Simulation summary

[G0W0@ωB97X-D3(BJ)//ωB97X-D3(BJ)] gaseous Se(SH)2, name: bis(sulfanyl)selenium (remark: not checked against measurements): binding energy of occupied level 8, counted from the highest, with levels of like energy grouped = 20.1 eV, binding energy of occupied level 9, counted from the highest, with levels of like energy grouped = 23.0 eV, binding energy of occupied level 10, counted from the highest, with levels of like energy grouped = 24.9 eV
[G0W0@ωB97X-D3(BJ)//ωB97X-D3(BJ)] gaseous In(OiPr)3, name: triisopropoxoindium (remark: not checked against measurements): binding energy of occupied level 8, counted from the highest, with levels of like energy grouped = 13.2 eV, binding energy of occupied level 9, counted from the highest, with levels of like energy grouped = 13.8 eV, binding energy of occupied level 10, counted from the highest, with levels of like energy grouped = 14.1 eV, binding energy of occupied level 11, counted from the highest, with levels of like energy grouped = 14.7 eV, binding energy of occupied level 12, counted from the highest, with levels of like energy grouped = 15.2 eV, binding energy of occupied level 13, counted from the highest, with levels of like energy grouped = 16.0 eV